DFT results

When InEt3 adsorbed on bare Cu(111) (adsorbed as the whole molecule, 0.67 per square nanometre) is calculated with r2SCAN+rVV10 (remark: at best metastable, as a reacted form is lower in r2SCAN+rVV10), the closest bonding distance of adsorbate In to surface Cu is 2.78 Å, the largest-magnitude change in In-C bond length on adsorption (signed) is 0.060 Å and the largest-magnitude change in C-H bond length on adsorption (signed) is 0.011 Å.